Computed values

Formula; Space group; Theory; Result
triclinic MgGa₈Al₂; P-1; DFT-r2SCAN; "Ga 4s projected DOS at the Fermi level (states/eV per Ga atom) 0.11; Ga 4p projected DOS at the Fermi level (states/eV per Ga atom) 0.27; Al 3p projected DOS at the Fermi level (states/eV per Al atom) 0.22"
Fr2HgF5; P4/mmm; DFT-r2SCAN; cell volume per atom 25 Å^3/atom